DFT results

DFT (r2SCAN) gives interstitial H in amorphous Ga-Sn oxide (Ga:Sn = 1:1) (mean over sites) (remark: a learned potential made the glass; probably too shallow; leaves out levels buried in the valence band, so may be too shallow) an occupied Kohn–Sham level of H with respect to the conduction-band bottom at charge -1 of -1.11 eV.